Calculated properties

According to r²SCAN+rVV10, octafluorocyclobutane adsorbed on amorphous SiO2 with 4.1 Si-CH3 per nm² (undissociated, 0.69 molecules/nm²) (remark: one small patch, and a learned potential made the glass) has a shortest nonbonded F···Si distance between adsorbate F and surface Si of 3.21 Å.